Computed values

The reaction Ru(chd)(CO)2* + H2 → RuH(chd)(CO)2* + H* (with that H on an atom that held the fragment) on amorphous MoO3 with 4.1 OH per nm² (a model of molybdenum's native oxide), carrying the product of Ru(chd)(CO)3 → Ru(chd)(CO)2* + CO (lateral cell area: 1.46 nm²) was studied in r2SCAN+rVV10 (remark: not checked against measurements; one patch of a glass that a learned potential made; the precursor's own reaction is doubtful), where its reaction energy (from the separated reactants to the adsorbed products) equals -0.85 eV.
The reaction HfCp2Me2 → Hf(C5H5)2Me* + Me* (HfCp2Me2 = bis(cyclopentadienyl)dimethylhafnium) at a full inhibitor layer of aniline (bound by aniline → C6H6N* + ½ H2; 2.7 per nm²), less one molecule per cell, on clean W(110) surface (lateral cell area: 1.48 nm²) was studied in r2SCAN+rVV10 (remark: not checked against measurements), where its reaction energy (from the separated reactants to the adsorbed products) equals -0.87 eV.
Within rev-vdW-DF2//r2SCAN+rVV10, the reaction O-H* + MoO2Cl2 → O-MoO2Cl* + HCl at a full inhibitor layer of butylphosphonic acid (bound by BuPO3H2 → PC4H10O3* + H*; 2.8 per nm²) on w-CoO(0001) with a bridging OH density of 5.7 × 10¹⁴ cm⁻² (Co native oxide model) (lateral cell area: 1.40 nm²) (remark: not checked against measurements; other bonds change too; this method nearly closes the oxide's gap) is found to have a reaction energy (from the separated reactants to the adsorbed products) of -0.71 eV and a reaction energy (from the separated reactants to the separated products) of -0.27 eV.
Within rev-vdW-DF2//r2SCAN+rVV10, the reaction MoOF3* + H2 → MoHF3(OH)* on amorphous WO3 with 4.1 OH/nm² (native-oxide model for W) after O-H* + MoOF4 → O-MoOF3* + HF (lateral cell area: 1.46 nm²) (remark: not checked against measurements; one patch of a glass that a learned potential made; the precursor's own reaction is doubtful) is found to have a reaction energy (from the separated reactants to the adsorbed products, with the surface annealed) of 0.94 eV.
Within r2SCAN+rVV10, the reaction RuO4 → RuO3* + O* at a full inhibitor layer of methanethiol (bound by MeSH → CH3S* + ½ H2; 6.2 per nm²) on TiN(100) (clean surface) (lateral cell area: 1.78 nm²) (remark: not checked against measurements; includes a rearrangement of the surface) is found to have a reaction energy (from the separated reactants to the adsorbed products) of -5.26 eV.
The reaction C2F3O* + H2 → C2HF3O + H* at a full inhibitor layer of CF3COOH (bound by CF3COOH → C2OF3* + O* + ½ H2; 3.9 per nm²) on bare Mo(110) (1.54 nm² cell) was studied in rev-vdW-DF2//r2SCAN+rVV10 (remark: r2SCAN+rVV10 missed its lab check on layers' densities and losses), where its reaction energy (from the separated reactants to the adsorbed products) equals -0.53 eV, its reaction energy (from the separated reactants to the separated products) equals 1.19 eV and its desorption energy of the gaseous product equals 1.72 eV.
The reaction AlH3(NMe3) → AlH2(NMe3)* + H* (AlH3(NMe3) = trihydrido(trimethylamine)aluminium) at a full inhibitor layer of butanethiol (bound by BuSH → C4H9S* + ½ H2; 5.7 per nm²), less one molecule per cell, on clean Ru(0001) surface (lateral cell area: 1.57 nm²) was studied in rev-vdW-DF2//r2SCAN+rVV10 (remark: not checked against measurements; other bonds change too), where its reaction energy (from the separated reactants to the adsorbed products) equals -1.67 eV.
Within rev-vdW-DF2//r2SCAN+rVV10, the reaction N-H* + Ru(tmm)(CO)3 → N-Ru(CO)3(tmm·H)* (Ru(tmm)(CO)3 = tricarbonyl(trimethylenemethane)ruthenium) on amine-functionalized monoclinic HfO2(001) bearing 3.8 bridging NH2 and 3.8 bridging OH groups per square nanometer (lateral cell area: 1.06 nm²) (remark: not checked against measurements; the slab has a lower form) is found to have a reaction energy (from the separated reactants to the adsorbed products) of 0.35 eV.